formula	case	method	remark	lowest eigenvalue of the elastic dipole tensor in charge state -1, with the Fermi level at the VBM (positive for lattice expansion) [eV]	median eigenvalue of P_ij for q = -1 and E_F = E_v (positive = lattice expansion) [eV]	elastic dipole tensor, max. principal value (q = -1, E_F at VBM, > 0 for expansion) [eV]
4H-SiC	defect pair of a hydrogen interstitial and a carbon self-interstitial, most stable configuration of each charge state	r2SCAN	not checked against measurements	10.4	19.2	29.4